With r²SCAN, we obtain for SrHgSbF (P4/nmm) a net moment of 0.00 μB/atom.
Calculations on AgBaN (P4$_{2}$/mmc) with HSE06 yield a net moment of 0.00 μB/atom.
With r²SCAN, we obtain for V6PtSi (Pm-3) a net moment of 0.00 μB/atom.
With r²SCAN+rVV10, we obtain for GdAc2O4Br (P4/mmm) (remark: the magnetic order is undecided) a net moment of 0.88 μB/atom.
Calculations on BaSr2WO6 (F-43m) with r²SCAN yield a net moment of 0.00 μB/atom.
Calculations on ZnO (Pm-3n) with r²SCANh yield a net moment of 0.00 μB/atom. As measured, ZnO (P63mc) has a saturation moment per atom of 0.0045 μB (298 K, defect-induced magnetism, 480 nm thick film, maximum versus thickness; bulk is diamagnetic, SQUID magnetometry).
Calculations on CsBiF$_{6}$ (R$\bar{3}$) with r²SCAN+rVV10 yield a net moment of 0.00 μB/atom.
With r²SCAN, we obtain for Cd$_{2}$Al$_{2}$Te$_{5}$ (P1) a net moment of 0.00 μB/atom.
With r²SCAN, we obtain for PdTl$_{2}$Pb (Cmce) a net moment of 0.00 μB/atom.
With PBE, we obtain for U$_{4}$Os$_{7}$Ge$_{6}$ (Im$\bar{3}$m) a net moment of 0.20 μB/atom.
With r²SCAN, we obtain for BaHg$_{2}$Sb$_{2}$ (P$\bar{3}$m1) a net moment of 0.00 μB/atom.
Calculations on RbNaPtS$_{2}$ (Cmc2$_{1}$) with r²SCAN+rVV10 yield a net moment of 0.00 μB/atom.
With optB86b-vdW, we obtain for PdTa$_{2}$Se$_{6}$ (C2/m) a net moment of 0.00 μB/atom.
Calculations on GdTiSi (P4/nmm) with r²SCAN yield a net moment of 2.92 μB/atom.
With r²SCAN+rVV10, we obtain for Na$_{2}$AuBi (Cmme) a net moment of 0.00 μB/atom.
With r²SCAN, we obtain for BaIrPdAs2 (I4/mmm) a net moment of 0.00 μB/atom.
With r²SCAN0, we obtain for BeSiF$_{6}$ (Imm2) a net moment of 0.00 μB/atom.
Calculations on PbFe2O4 (Ama2) with r²SCAN+U yield a net moment of 0.00 μB/atom.
Calculations on Eu$_{2}$Ni$_{3}$Si$_{5}$ (Ibam) with PBE yield a net moment of 0.00 μB/atom.
With PBE, we obtain for KBe(BH$_{4}$)H$_{2}$ (P2$_{1}$) a net moment of 0.00 μB/atom.
Calculations on ZrTi8 (P6/mmm) with r²SCAN yield a net moment of 0.00 μB/atom.
With PBEsol, we obtain for K$_{2}$AgRhF$_{6}$ (Cc) a net moment of 0.00 μB/atom.
Calculations on Hg2GeSe4 (I-42m) with PBE yield a net moment of 0.00 μB/atom.
Calculations on K2NiPdF6 (I4/m) with PBE yield a net moment of 0.00 μB/atom.